Within PBE+D3(BJ), Sn4S7Se (Pm) (+1.5% uniaxial strain along [100]) is found to have a maximum first-shell Sn–neighbour separation r_max of 2.710 angstrom and an average transverse strain of -0.427 %.
monoclinic S3Se7Sn5 (Cm, monoclinic) ((010) plane strained biaxially by +1.6%) was studied in PBE+D3(BJ), where its maximum first-shell Sn–neighbour separation r_max equals 2.751 angstrom and its lattice strain Δd/d0 of the (010) planes equals -0.591 %.
Within r2SCAN, Sn4SiGe5 (Imm2) (+3% biaxial strain in the (001) plane) is found to have a maximum first-shell Sn–neighbour separation r_max of 2.797 angstrom and a lattice strain Δd/d0 of the (001) planes of -2.474 %.
monoclinic S5Se3Sn4 (Cm, monoclinic) ((001) plane strained biaxially by -1%) was studied in PBEsol, where its maximum first-shell Sn–neighbour separation r_max equals 2.700 angstrom and its lattice strain Δd/d0 of the (001) planes equals 0.444 %.
monoclinic CdO3Sn (C2/m, monoclinic) (uniaxially strained by +2.4% along [010]) was studied in r2SCAN, where its maximum first-shell Sn–neighbour separation r_max equals 2.286 angstrom and its average transverse strain equals -0.777 %.
Ag2NiSn (Pm) (+1.5% biaxial strain in the (001) plane) was studied in PBEsol, where its maximum first-shell Sn–neighbour separation r_max equals 3.052 angstrom and its lattice strain Δd/d0 of the (001) planes equals -1.734 %.
Within PBE, orthorhombic Ag11CuSn4 (Pmm2, orthorhombic) ((001) plane strained biaxially by +1.2%) is found to have a maximum first-shell Sn–neighbour separation r_max of 3.094 angstrom and a lattice strain Δd/d0 of the (001) planes of -1.394 %.
orthorhombic GeNb3SnV3 (Pmm2, orthorhombic) (uniaxially strained by -1.6% along [010]) was studied in PBE, where its maximum first-shell Sn–neighbour separation r_max equals 2.888 angstrom and its average transverse strain equals 0.489 %.
Within rev-vdW-DF2, monoclinic S4SiSn2 (P21/c, monoclinic) (uniaxially strained by +4.5% along [010]) is found to have a maximum first-shell Sn–neighbour separation r_max of 2.833 angstrom and an average transverse strain of -1.144 %.
Within PBEsol, orthorhombic HfO8Sn3 (Pmmm, orthorhombic) is found to have a maximum first-shell Sn–neighbour separation r_max of 2.077 angstrom.
orthorhombic C2GeSi2Sn (Imm2, orthorhombic) ((010) plane strained biaxially by +0.75%) was studied in r2SCAN, where its maximum first-shell Sn–neighbour separation r_max equals 2.398 angstrom and its lattice strain Δd/d0 of the (010) planes equals -0.608 %.
orthorhombic GeSn (Pmm2, orthorhombic) (uniaxially strained by -3% along [010]) was studied in PBE, where its maximum first-shell Sn–neighbour separation r_max equals 2.815 angstrom and its average transverse strain equals 0.724 %.
Within PBEsol, monoclinic Au3Ni3Sn2 (Pm, monoclinic) ((001) plane strained biaxially by +0.5%) is found to have a maximum first-shell Sn–neighbour separation r_max of 3.157 angstrom and a lattice strain Δd/d0 of the (001) planes of -0.865 %.
monoclinic Se8Sn3Ta (P2/m, monoclinic) ((010) plane strained biaxially by -1%) was studied in r2SCAN+D3(BJ), where its maximum first-shell Sn–neighbour separation r_max equals 2.748 angstrom and its lattice strain Δd/d0 of the (010) planes equals 0.359 %.
Within PBEsol, monoclinic Bi2Ni3Sn2 (C2/m, monoclinic) ((001) plane strained biaxially by -0.75%) is found to have a maximum first-shell Sn–neighbour separation r_max of 2.799 angstrom and a lattice strain Δd/d0 of the (001) planes of 0.786 %.
Within PBE+D3(BJ), monoclinic SSeSn (Cm, monoclinic) ((100) plane strained biaxially by +1.2%) is found to have a maximum first-shell Sn–neighbour separation r_max of 2.737 angstrom and a lattice strain Δd/d0 of the (100) planes of -1.185 %.